Calculated properties

Within r²SCAN, a single N2 molecule in an interstitial position in low-density (5.24 g/cm³) amorphous InGaZnO4 (charge 0, as an N2 molecule, with N bonded to no metal, and N bonded to In at 2.61 Å) (remark: a learned potential made the glass) is found to have a r(N–N) of 1.091 Å, a highest harmonic vibrational frequency of the defect atoms (host fixed) of 2427 cm⁻¹ and a Bader charge averaged over those N atoms of -0.01 e.